{"compound": "the gas-phase reaction Ru(C2H5)Cp(CO)2 + Si(NH2)(OSiH3)3 → Ru(NH2)Cp(CO)2 + Si(OSiH3)3(CH2CH3)", "system": "second reactant: a molecular model of an amino group on oxide; surface modeled: silicon oxynitride", "method": "PW6B95-D3(BJ)//ωB97X-D3(BJ)", "remark": "not checked against measurements; part of the path wasn't followed, so the barrier may be higher", "enthalpic barrier at 298 K from infinitely separated reactants along the singlet reaction path [kJ/mol]": 225.1}
{"compound": "the gas-phase protolysis NiCl2 + HN(CH3)2 → Ni(N(CH3)2)Cl + HCl", "method": "PW6B95-D3(BJ)//ωB97X-D3(BJ)", "remark": "the same calculation in ωB97M-V missed its lab check on activation energies; the saddle lies below the separated products", "activation enthalpy ΔH‡ at 298 K for the triplet pathway from isolated reactants [kJ/mol]": 45.8}